InAlPAs (space group Pmm2) (+3% uniaxial strain along [001]) was studied in DFT (PBEsol), where its longest In bond length in the first coordination shell equals 2.611 angstrom and its mean strain normal to the load axis equals -0.995 %.
Within r2SCAN meta-GGA, wolframite InTaO4 (+1% biaxial strain in the (010) plane) is found to have a longest In bond length in the first coordination shell of 2.230 angstrom and a strain along the (010) plane normal of -1.018 %.
Within r2SCAN meta-GGA, In3Ga4AlAs8 (space group Pm) (+1% biaxial strain in the (010) plane) is found to have a longest In bond length in the first coordination shell of 2.657 angstrom and a strain along the (010) plane normal of -0.597 %.
Within r2SCAN meta-GGA, In2O3 (space group C2/m) (at 2 GPa) is found to have a longest In bond length in the first coordination shell of 2.455 angstrom and a volumetric strain of -1.110 %.
Within HSE06 hybrid DFT, InGa4P3Sb2 (space group Imm2) (+1.6% uniaxial strain along [001]) is found to have a longest In bond length in the first coordination shell of 2.755 angstrom and a mean strain normal to the load axis of -0.464 %.
Within r2SCAN meta-GGA, ordered In0.8Al0.2N (space group Cm) (-1.5% biaxial strain in the (001) plane) is found to have a longest In bond length in the first coordination shell of 2.187 angstrom and a strain along the (001) plane normal of 1.570 %.
Within r²SCAN+D3(BJ), In2B3N4As (space group Imm2) (+3% biaxial strain in the (001) plane) is found to have a longest In bond length in the first coordination shell of 2.225 angstrom and a strain along the (001) plane normal of -1.726 %.
Within r2SCAN meta-GGA, wolframite-type InNbO4 (+1.6% uniaxial strain along [100]) is found to have a longest In bond length in the first coordination shell of 2.255 angstrom and a mean strain normal to the load axis of -0.632 %.
ordered Hf2In0.5Ga0.5 (space group Cmmm) was studied in r2SCAN meta-GGA, where its longest In bond length in the first coordination shell equals 2.975 angstrom.
CrVO4-type InVO4 (+3% biaxial strain in the (001) plane) was studied in HSE06 hybrid DFT, where its longest In bond length in the first coordination shell equals 2.196 angstrom and its strain along the (001) plane normal equals -2.240 %.
BaSrGa6AlIn (space group Imm2) (+1% biaxial strain in the (010) plane) was studied in r2SCAN meta-GGA, where its longest In bond length in the first coordination shell equals 2.803 angstrom and its strain along the (010) plane normal equals -0.837 %.
Within HSE06 hybrid DFT, In2Al2PAs3 (space group Cmm2) (+3% biaxial strain in the (001) plane) is found to have a longest In bond length in the first coordination shell of 2.634 angstrom and a strain along the (001) plane normal of -3.171 %.